Computed values

TiSb2(101) surface (space group I4/mcm, no. 140) (10.8 Å slab) was studied in PET-OMAD-S (machine-learned potential), where its surface energy σ equals 0.99 J m-2.

Within PET-OMat-S (machine-learned potential), TiCoNiAl (space group P4mm, no. 99) is found to have a bulk modulus B of 155 GPa.

Within PBEsol, HfTaC2 (space group P4/mmm, no. 123) is found to have a bulk modulus B of 301 GPa.

A two-dimensional crystal of ZnIn2S4 (in-plane strain ε_xx = ε_yy = +1.2%) was studied in PBE+D3(BJ), where its unit cell dimension a equals 3.962 angstrom and its vertical distance between the top and bottom atoms equals 9.254 angstrom.

Cs2O(11-20) surface (space group R-3m, no. 166) (10.7 Å slab) was studied in r2SCAN, where its conduction band minimum below the vacuum level equals 1.21 eV. As measured, Cs2O (R-3m) has an electron affinity of 0.6 eV.

LaRu2P2(101) surface (space group I4/mmm, no. 139) (3.8 Å slab) was studied in r2SCAN (remark: doubtful: it includes the strain energy of another functional's geometry), where its surface energy σ equals 1.66 J m-2.

Within PBE, the (010) surface of Ca2PtZn (space group Amm2) (8.5 Å film) is found to have a work function Φ of 3.02 eV.

Within r2SCAN, Ta substituting for Nb (site 1 of 6) in Nb2CN (space group P3m1) (5.56% Ta) is found to have a unit cell dimension a of 3.033 angstrom, a c of 16.44 angstrom, a mean distance between the dopant and its 6 nearest neighbours of 2.208 angstrom and a volumetric strain based on volume per atom of -0.011 %.

Ni3Sn2Sb2 (space group C2/m, no. 12) was studied in LDA, where its average DOS within approximately ±0.2 eV of the Fermi level equals 0.403 states/eV per atom.

RbKZn2F6 (space group Fm-3m) was studied in HSE06, where its calculated energy gap equals 6.05 eV.

Within AM05, the (010) surface of Ga4AlAs5 (space group Cm) (6.1 Å film) (remark: doubtful: it includes the strain energy of another functional's geometry) is found to have a surface energy σ of 0.70 J m-2.

Within PBEsol, Pd2Au3(100) surface (space group C2/m, no. 12) (4.0 Å slab) is found to have a work function Φ of 5.19 eV.

Within PBEsol, TiMo(010) surface (space group Cmmm, no. 65) (6.9 Å slab) is found to have a work function Φ of 4.78 eV.

TiVO4 (space group P-42_1m, no. 113) was studied in PBEsol, where its average volume per atom equals 10.0 Å3/atom.

In2AlPAs2 (space group Cm) was studied in PBEsol, where its average volume per atom equals 25.3 Å3/atom.

Within r2SCAN, the (11-20) surface of wurtzite AlSb (space group P63mc) (4.4 Å film) is found to have a conduction band minimum below the vacuum level of 3.78 eV. Experimentally, AlSb (zincblende, F-43m) has an electron affinity of 3.65 eV.